Computed values

According to optB88-vdW//r2SCAN+rVV10, (cyclopentadienyl)tris(dimethylamido)hafnium adsorbed on a full inhibitor layer of HCOOH (bound by HCOOH + OH* → CHO2* + H2O; 4.1 per nm²) on a-SiO2 slab with 4.1 surface OH per nm² (in-plane cell area 1.45 nm²) (remark: not checked against measurements; one patch of a glass that a learned potential made; the slab has a lower form) has an adsorption energy for molecular (undissociated) adsorption, negative if favorable of -0.89 eV.